Calculated properties

Calculations on an O atom (bonded to 1 In and 3 Zn at 1.96 to 2.19 Å) in amorphous In-Ga-Zn oxide (In:Ga:Zn = 1:1:4) (defect-free, quenched sample 3) with LAK on r2SCAN geometries (remark: such values missed their lab check; a learned potential made the glass) yield an oxygen-17 quadrupolar coupling C_Q of -2.71 MHz. Calculations on the reaction HCN* → CH* + N* on Si-terminated CoSi2(111) with optB88-vdW//rev-vdW-DF2 (remark: the same calculation in rev-vdW-DF2 missed its lab check) yield an activation energy (Ea) relative to the adsorbed reactant state of 1.97 eV and a transition-state energy relative to the gas-phase reactant of 0.69 eV. Calculations on hexagonal tantalum diboride ((112̄0) single crystal, in-plane transport perpendicular to [0001], fully diffuse surface scattering (p = 0)) with r2SCAN + a Boltzmann size-effect model (remark: not checked against measurements; its bulk resistivity comes from a calculation that missed its lab check) yield a thin-film resistivity at 295 K and 5 nm thickness of 18.2 μΩ cm, a thin-film resistivity at 295 K and 10 nm thickness of 14.8 μΩ cm and a thin-film resistivity at 295 K and 20 nm thickness of 13.2 μΩ cm. Calculations on an O atom (bonded to 2 In, 1 Ga and 1 Zn at 1.93 to 2.26 Å) in InGaZnO₄ (amorphous, low density, 5.24 g/cm³) (quenched structure 5, no defects) with LAK on r2SCAN geometries (remark: such values missed their lab check; a learned potential made the glass) yield an oxygen-17 quadrupolar coupling C_Q of 2.32 MHz. Calculations on C on As's site in cubic BAs (space group F-43m) (in its lowest form at each charge) with HSE (remark: not checked against measurements) yield a relaxation volume of the defect with charge -1, electron chemical potential at the VBM of -17.0 Å3, a relaxation volume (charge state -1, electron reservoir at the CBM) of -15.9 Å3, a rate of change of the formation energy with equibiaxial tensile strain in (001), charge -1, Fermi level at the top of the valence band of 235 meV/% and a formation energy strain slope, uniaxial tension ∥ [110], q = -1, EF − E_VBM = 0 of 116 meV/%. With r²SCAN, we obtain for an unsupported (111) film with a thickness of 1.24 nm, made of copper (Cu) (space group Fm3̄m, No. 225) (6 atomic layers thick, top surface covered by an ordered nitrogen overlayer at 9 atoms nm⁻²) (remark: this method missed its lab check on elements' work functions; the adsorbed layer is unstable against desorbing as molecules) a (Φ_top + Φ_bottom)/2 of 5.77 eV. Calculations on an Al atom (bonded to 2 C and Cl, and to O of the surface) of intact adsorbed AlMe2Cl on hydroxylated α-Al₂O₃ (0001) facet with bridge-bonded OH at a surface concentration of 15.3/nm² (surface coverage 0.73 nm⁻²) with r2SCAN on r2SCAN+rVV10 geometries yield a Bader atomic charge q(Al) in the electronic ground state of 2.35 e, a net Bader charge of the core-ionized aluminum atom, core-hole charge included of 2.48 e and a gain in QTAIM electron population of the adsorbate due to the core hole (exaggerates the charge transfer) of 0.17. With HSE, we obtain for Al1 Pd2 Y1 (space group P6₃/mmc, No. 194) (DFT-r2SCAN optimised crystal structure) a ballistic conductance per unit area across the (0001) plane of 0.505 ×10¹⁵ S/m², a ballistic conductance per unit area across the (101̄0) plane of 0.713 ×10¹⁵ S/m², a ballistic conductance per unit area across the (112̄0) plane of 0.689 ×10¹⁵ S/m² and a ballistic conductance per unit area across the (101̄1) plane of 0.697 ×10¹⁵ S/m². Calculations on an O atom (bonded to 2 Ga and 1 Zn; 3.36 Å from the defect) at an O vacancy (charge 0; the missing O was bonded to 1 Ga and 3 Zn; nearest metals Zn at 1.3 Å, Zn at 1.6 Å, Zn at 1.8 Å, Ga at 2.3 Å and Zn at 3.3 Å) in amorphous Ga-Zn-O with Ga:Zn = 1:5 with HSE06 on r2SCAN geometries (remark: such values missed their lab check; a learned potential made the glass) yield an oxygen-17 quadrupolar coupling C_Q of 4.21 MHz. Calculations on the decomposition of surface-bound ZnCl₂ to surface-bound ZnCl and chlorine adatom on Ni(111) with optB88-vdW//rev-vdW-DF2 (remark: the same calculation in rev-vdW-DF2 missed its lab check) yield an activation energy (Ea) relative to the adsorbed reactant state of 0.06 eV and a transition-state energy relative to the gas-phase reactant of -1.69 eV. With HSE06 + Boltzmann transport with a constant relaxation time, we obtain for AlB2-type YB2 (space group P6/mmm) (r2SCAN structure) (remark: the same calculation in r2SCAN missed its lab check on Hall coefficients for a constant mean free path; the mean Hall coefficient's sign depends on the scattering that is assumed) an ordinary RH at 295 K (H ∥ a, low-field limit, negative if electron-like) of 1.38 ×10⁻¹⁰ m³/C, an ordinary part of the weak-field Hall coefficient at 295 K for H//c (RH < 0 if electron-like) of -0.982 ×10⁻¹⁰ m³/C and a low-field ordinary Hall constant at 295 K, averaged over field directions (positive if hole-like) of 0.592 ×10⁻¹⁰ m³/C. Calculations on TiHNF adsorbed on TiN(100) exposing both N and Ti atoms with rev-vdW-DF2 yield a minimum adsorbate–surface Ti–N distance of 1.96 Å, a shortest titanium-titanium bond from adsorbate to surface of 2.73 Å, a minimum adsorbate–surface F–Ti distance of 2.17 Å, a minimum adsorbate–surface H–Ti distance of 1.99 Å, a minimum adsorbate–surface N–Ti distance of 1.90 Å and a d(Ti–F) in the adsorbate of 1.96 Å. Calculations on a surface Ir atom (bonded to 9 Ir, and to Co of the adsorbate; 1.2 Å below the adsorbate-free surface's top heavy atom; one of 2 alike) beside reacted dicobalt hexacarbonyl tert-butylacetylene (split into C10H10Co2O4 (on Ir), CO (on Ir and O) and CO2 (with O from the slab, with no bond to the surface)) on (2×2)-O_fcc/Ir(111) at θ_O = 0.25 (surface coverage 0.98 nm⁻²) with r2SCAN+rVV10 (remark: other products may be lower) yield a min. Ir-Ir bond distance of 2.66 Å, a max. Ir-Ir bond distance of 2.73 Å and a d(Ir–Co_ads) of 3.02 Å. Calculations on the gas-phase dissociation FeCl(CO)⁺ → FeCl⁺ + CO with ωB97M-V//ωB97X-D3(BJ) (remark: not checked against measurements) yield an energy change on dissociation at 0 K of 1.36 eV. With CCSD(T)//PBE0-D3(BJ), we obtain for the gas-phase reaction Se(NEtMe)2 → SeH(NEtMe) + MeN=CHMe (remark: not checked against measurements) a heat of reaction at 298 K (ΔH, negative if exothermic) of 30.0 kJ mol⁻¹. With LAK + a wind-force scattering model, we obtain for the jump of one matrix hafnium atom into an adjacent vacant hafnium site in Al1 Hf1 (space group Cmcm, No. 63) (jump distance 3.25 Å, fractional displacement (1, 0, 0)) (remark: the same calculation in r2SCAN missed its lab check; its sign is often wrong in transition metals) a wind effective charge–resistivity product K for current along the hop direction (negative if the atom is pushed with the electrons) of 48 μΩ cm. Calculations on the reaction C5HF6O2* + H2 → Hhfac + H* at a full inhibitor layer of hexafluoroacetylacetone (enol) (bound by Hhfac + OH* → C5HO2F6* + H2O; 0.7 per nm²) on methylated a-SiO₂ (SiOCH model) with 2.8 Si-CH₃ and 1.4 OH per nm² (1.45 nm² slab cell, gas phase at 10 Pa) with transition-state theory on optB88-vdW//r2SCAN+rVV10 (remark: r2SCAN+rVV10 missed its lab check on layers' densities and losses; one patch of a glass that a learned potential made; the slab may have a lower form) yield a base-10 logarithm of the per-site net rate in s⁻¹ at 150 °C, assuming no competing reactions of -19.3, a base-10 logarithm of the per-site net rate in s⁻¹ at 250 °C, assuming no competing reactions of -15.3, a base-10 logarithm of the per-site net rate in s⁻¹ at 350 °C, assuming no competing reactions of -12.6 and a base-10 logarithm of the per-site net rate in s⁻¹ at 450 °C, assuming no competing reactions of -10.6. Calculations on the N adatom on a bare rutile-TiO₂(110) slab (coverage 0.87 per nm², reacted: NO (with O from the surface, on Ti)) with r2SCAN+rVV10 (remark: not checked against measurements; depends on the slab's thickness; other products may be lower) yield a reaction energy for chemisorption from the gas, with reaction at the surface (negative = exothermic) of -1.34 eV. Calculations on tetragonal (P42/nmc) Hf0.5Zr0.5O2 with Ga on 18.8% of the cation sites and compensating vacancies on 4.69% of the O sites (stress-free, one quasi-random Hf13Zr13Ga6O61 cell) with r2SCAN+rVV10 (remark: not checked against measurements; the tetragonal cell is distorted, and is tetragonal only on average) yield a ⟨ε∞⟩ of 4.65. Calculations on amorphous ZrO₂ with one added K atom (total charge +1, sample mean over the set of cells) with r²SCAN (remark: a learned potential made the glass) yield a Bader charge of K at the start of migration of 0.80 e, an initial-state total magnetic moment for migration of 0 μB, a closest-atom distance from K at the starting site for migration of 2.43 Å and a network deformation energy of the glass in the initial configuration of the diffusion hop of 0.61 eV. Calculations on In-doped layered hexagonal GaN (50% of cation sites, layers held flat) (zero stress, one Ga₂₄In₂₄N₄₈ special quasirandom structure (SQS)) with DFT-LDA (remark: not checked against measurements) yield an a lattice parameter of 3.485 Å and a c-axis length of 4.802 Å. With r2SCAN + Landauer transport, we obtain for Co on the Al site at the Σ3 (111)[11̄0] symmetric tilt grain boundary of CsCl-type RuAl (number of solute atoms per unit GB area = 6.49 nm⁻²) (remark: this method missed its lab check on pure metals' clean boundaries; what a magnetic solute adds depends strongly on the functional; may not be converged) a change in specific resistance relative to the clean grain boundary of 0.76 fΩ m², an areal resistance of 2.26 fΩ m², an average reflection probability R of 75.9 % and a ballistic Landauer conductance per unit area of 0.3352 ×10¹⁵ S/m². Calculations on a Si dangling bond (backed by one Ge, one O and one Si) near the interface of HfO2/SiO2 on Si0.75Ge0.25(001) strained to Si (0.6 Å into the Si0.75Ge0.25 from interface 1, the upper (001) face of Si0.75Ge0.25 against SiO2, total charge 0, reaction: Si-H + H2O → Si-OH + H2) with HSE (remark: one path at one site in one model; the molecule starts bonded to another atom; the products have a lower arrangement; not checked against measurements) yield a reaction energy, ΔE of 1.85 eV. With PBE0-D3(BJ), we obtain for the gas-phase reaction SiCl3(StBu) → SiCl3 + StBu (remark: not checked against measurements) a bond dissociation enthalpy, ΔH_298 of 352.6 kJ mol⁻¹ and a ΔS_rxn at 298 K and 1 bar of 185 J/(mol K).